DFT results

1. Al₃InN₂P₂ [P3m1], silicon-on-aluminum substitution (Si(Al)) (site 2 of 3), 1 in 12: TM density of states within about 0.4 eV of the Fermi level 0.192 states/eV per atom